Calculations on Cd2Hg2SeS3 (space group No. 5) with WC (remark: doubtful: it includes the strain energy of another functional's geometry) yield an E_mix (ref. CdHgSe2 and CdHgS2, both I-42d) of 2.813 meV per atom.